DFT results

Task: estimate the r2SCAN+rVV10 result for the rubidium lithium selenide RbLi3Se2 [No. 12].
Answer: G-modulus 14 GPa and Young's modulus of elasticity 36 GPa

Task: estimate the r2SCAN result for SrAg9Zn2 intermetallic [No. 141].
Answer: G-modulus 25 GPa and Young's modulus of elasticity 68 GPa

Q: What does r2SCAN+rVV10 give for In15AuAg16Te24Se8 [No. 1]?
A: The G-modulus is 11 GPa and the Young's modulus of elasticity is 31 GPa.

Q: What does r2SCAN give for the barium strontium indium oxide BaSr2In6O12 [No. 174]?
A: The G-modulus is 65 GPa and the Young's modulus of elasticity is 168 GPa.

Task: estimate the r2SCAN+rVV10 result for In3SbSe2 [No. 139].
Answer: G-modulus 29 GPa and Young's modulus of elasticity 75 GPa

Task: estimate the r2SCAN+rVV10 result for the palladium boride Pd7B3 [No. 186].
Answer: G-modulus 59 GPa and Young's modulus of elasticity 162 GPa

Task: estimate the r2SCAN result for Zr4Cd2O [C2/m].
Answer: G-modulus 47 GPa and Young's modulus of elasticity 125 GPa

Task: estimate the r2SCAN result for La3BiO6 [I213].
Answer: G-modulus 37 GPa and Young's modulus of elasticity 99 GPa

Task: estimate the r2SCAN result for Zr4MoZn3 intermetallic [No. 229].
Answer: G-modulus 44 GPa and Young's modulus of elasticity 118 GPa

Q: What does r2SCAN+rVV10 give for H12O4AgHfF12 [No. 2]?
A: The G-modulus is 10 GPa and the Young's modulus of elasticity is 25 GPa.

Q: What does r2SCAN give for HfTi3 [P63/mmc]?
A: The G-modulus is 53 GPa and the Young's modulus of elasticity is 138 GPa.

Task: estimate the r2SCAN result for the mercury zinc sulfide HgZn2S3 [No. 43].
Answer: G-modulus 27 GPa and Young's modulus of elasticity 72 GPa